Compound & Space group & Case & Theory & Remark & Result & experimental value \\
\hline
BaCuScS3 & Cmcm & - & r2SCAN & - & highest phonon frequency ω$_{max}$ 348 1/cm; highest zone-centre LO frequency 348 1/cm; mean phonon frequency 186 1/cm; Debye temperature from the mean phonon frequency 357 K; width of the largest phonon bandgap 0 1/cm; zero-point energy (ZPE) 34.6 meV per atom & - \\
Ba$_{3}$PdAl$_{10}$O$_{20}$ & C2/m & - & r2SCAN & without LO-TO splitting & maximum zone-center phonon frequency (no LO-TO splitting) 939 1/cm & - \\
ScAl(BO$_{3}$)$_{2}$ & R$\bar{3}$ & - & r2SCAN & - & electron polaron coupling constant α 5.10; electron polaron stabilization energy 481 meV; Fröhlich polaron coupling constant for holes 3.65; hole polaron binding energy 338 meV; effective mass of the hole polaron 4.9 m_0; average ħω_LO 88 meV & - \\
magnesium thioindate (MgIn$_{2}$S$_{4}$) & Fd$\bar{3}$m & - & r2SCAN & without LO-TO splitting & maximum zone-center phonon frequency (no LO-TO splitting) 354 1/cm & - \\
BaBiVO$_{5}$ & P$\bar{1}$ & - & r2SCAN & - & high-frequency dielectric constant ε$_{∞}$ 3.98; ionic part of the relative permittivity 11.2; refractive index n 1.99; birefringence magnitude 0.204; below-gap reflectance 0.110; electronic dipole polarizability 16.4 Å³ per formula unit & - \\
AgZrF5 & Immm & electrons & HSE06 with spin–orbit coupling & - & Seebeck coefficient S at T = 600 K and doping concentration 1e+18 cm⁻³ -557 μV K⁻¹; Seebeck coefficient S at T = 600 K and doping concentration 1e+19 cm⁻³ -361 μV K⁻¹; Seebeck coefficient S at T = 600 K and doping concentration 1e+20 cm⁻³ -190 μV K⁻¹; Seebeck coefficient S at T = 600 K and doping concentration 1e+21 cm⁻³ -126 μV K⁻¹ & - \\
SrMgGe & Pnma & - & r²SCAN with spin–orbit coupling & The undoped crystal's own electrons and holes change the coefficient by 10 μV/K or more up to 10¹⁹ per cm³ at 600 K and up to 10²⁰ at 900 K, and the second set's often at heavier doping and lower temperature too. Those values, of which some even have their sign reversed, hang on the gap, and on giving electrons and holes the same relaxation time. r2SCAN usually makes a gap too narrow. HSE06 gives these bands a gap of 0.35 eV & σ$_{aa}$/τ at zero doping and T = 300 K 0.0052 ×10¹⁸ per Ω m s; σ$_{aa}$/τ at zero doping and T = 600 K 0.23 ×10¹⁸ per Ω m s; σ$_{aa}$/τ at zero doping and T = 900 K 1.2 ×10¹⁸ per Ω m s; intrinsic σ/τ along b at room temperature 0.015 ×10¹⁸ per Ω m s; intrinsic σ/τ along b at 600 K 0.56 ×10¹⁸ per Ω m s; intrinsic σ/τ along b at 900 K 2.5 ×10¹⁸ per Ω m s & - \\
titanium niobate (TiNb$_{2}$O$_{7}$) & Cm & free carriers (electrons) & HSE06 with spin–orbit coupling & - & (S²σ/τ)_max at room temperature 6.2 ×10¹⁰ W/(m K² s); (S²σ/τ)_max at T = 600 K 10 ×10¹⁰ W/(m K² s); (S²σ/τ)_max at T = 900 K 13 ×10¹⁰ W/(m K² s) & - \\
Rb$_{3}$PtH$_{5}$ & P4/mbm & - & r2SCAN & - & high-frequency dielectric constant ε$_{∞}$ 3.01; ionic part of the relative permittivity 5.75; refractive index n 1.73; birefringence magnitude 0.042; below-gap reflectance 0.072; electronic dipole polarizability 17.1 Å³ per formula unit & - \\
Pb$_{2}$CdO$_{2}$Cl$_{2}$ & C2/m & p-type conduction & r²SCAN with spin–orbit coupling & - & (S²σ/τ)_max at room temperature 5.8 ×10¹⁰ W/(m K² s); (S²σ/τ)_max at T = 600 K 16 ×10¹⁰ W/(m K² s); (S²σ/τ)_max at T = 900 K 23 ×10¹⁰ W/(m K² s) & - \\
Nb$_{2}$Ru$_{3}$Ge$_{2}$ & R3m & p-type conduction & HSE06 with spin–orbit coupling & - & Seebeck coefficient S at room temperature and doping concentration 1e+18 cm⁻³ 541 μV K⁻¹; Seebeck coefficient S at room temperature and doping concentration 1e+19 cm⁻³ 345 μV K⁻¹; Seebeck coefficient S at room temperature and doping concentration 1e+20 cm⁻³ 168 μV K⁻¹; Seebeck coefficient S at room temperature and doping concentration 1e+21 cm⁻³ 48 μV K⁻¹ & - \\
AgBi2Se3Cl & P21/m & holes & HSE06 with spin–orbit coupling & - & (S²σ/τ)_max at room temperature 35 ×10¹⁰ W/(m K² s); (S²σ/τ)_max at T = 600 K 68 ×10¹⁰ W/(m K² s); (S²σ/τ)_max at T = 900 K 91 ×10¹⁰ W/(m K² s) & - \\
Pd$_{4}$Se & P$\bar{4}$2$_{1}$c & - & r2SCAN & - & 1D u$_{rms}$(Pd) at 298 K 0.094 Å; 1D u$_{rms}$(Se) at 298 K 0.084 Å & - \\
Ho$_{2}$MgSe$_{4}$ & Fd$\bar{3}$m & - & r²SCAN+rVV10 & - & 1D u$_{rms}$(Ho) at 0 K 0.037 Å; 1D u$_{rms}$(Mg) at 0 K 0.060 Å; 1D u$_{rms}$(Se) at 0 K 0.043 Å & - \\
Ba3Ag2S4 & C2/m & at 300 K & r²SCAN+rVV10 & - & a-axis phonon thermal conductivity κ$_{ph}$ 0.92 W/(m·K); lattice thermal conductivity κ$_{l}$ in the b direction 1.1 W/(m·K); c-axis phonon thermal conductivity k$_{ph}$ 1.0 W/(m·K) & - \\
lanthanum silver oxysulfide (LaAgOS) & P4bm & - & r2SCAN & - & Ag c-axis RMS displacement at 298 K 0.139 Å; root-mean-square displacement of silver perpendicular to the c axis at 298 K 0.165 Å; La c-axis RMS displacement at 298 K 0.085 Å; root-mean-square displacement of lanthanum perpendicular to the c axis at 298 K 0.077 Å; O c-axis RMS displacement at 298 K 0.099 Å; root-mean-square displacement of oxygen perpendicular to the c axis at 298 K 0.081 Å & - \\
Sc5Rh4Si10 & P4/mbm & - & PBEsol & - & electron-phonon interaction constant λ$_{el}$-ph 0.79; relative contribution of the three lowest phonon branches to λ 23 %; SC transition temperature (Tc) 5.7 K; anisotropic T$_{c}$ 6.7 K; McMillan T$_{c}$ 6.2 K; Allen–Dynes T$_{c}$ 6.5 K & superconducting temperature = 8.54 K \\
LiSr$_{4}$Si$_{4}$N$_{8}$F & P4nc & at a temperature of 600 K & r2SCAN & - & wavenumber below which vibrational modes carry 50% of the heat current 66 1/cm; wavenumber below which vibrational modes carry 90% of the heat current 395 1/cm & - \\
monoclinic EuCsAsS3 & P2_1/c, monoclinic & - & r²SCAN+rVV10 & - & 1D u$_{rms}$(Cs) at 0 K 0.049 Å; 1D u$_{rms}$(Eu) at 0 K 0.044 Å; 1D u$_{rms}$(As) at 0 K 0.047 Å; 1D u$_{rms}$(S) at 0 K 0.061 Å & - \\
AgBi$_{2}$RhO$_{6}$ & R3 & - & r2SCAN & - & energy above the ground-state hull 61 meV per atom; E$_{coh}$ 3.91 eV atom⁻¹; density 8.54 g/cm3; ΔH$_{f}$ (incl. SOC) -0.828 eV atom⁻¹ & - \\
lithium trihydrogen selenite (Li(H$_{2}$SeO$_{3}$)(HSeO$_{3}$)) & Pc & - & r2SCAN & - & Kurtz–Perry effective second-harmonic generation coefficient d$_{KP}$ 0.73 pm/V; maximum SHG coefficient d for parallel pump and harmonic polarizations 1.62 pm/V; Miller δ 0.095 pm/V & - \\
MgF2 & Pa-3 & at 300 K & r2SCAN & - & median phonon mean free path for heat conduction 8.7 nm; median group speed of heat-conducting phonon modes 3.4 km/s; median lifetime of heat-carrying phonons 3.0 ps & - \\
silver indium tungsten oxide (AgInW$_{2}$O$_{8}$) & P2/c & at a temperature of 300 K & r2SCAN & - & median phonon mean free path for heat conduction 9.9 nm; median group speed of heat-conducting phonon modes 1.8 km/s; median lifetime of heat-carrying phonons 5.5 ps & - \\
ordered Mg$_{0.75}$Hg$_{0.25}$Se & P$\bar{4}$3m & p-type conduction & HSE06 with spin–orbit coupling & - & (S²σ/τ)_max at room temperature 10 ×10¹⁰ W/(m K² s); (S²σ/τ)_max at T = 600 K 35 ×10¹⁰ W/(m K² s); (S²σ/τ)_max at T = 900 K 55 ×10¹⁰ W/(m K² s) & - \\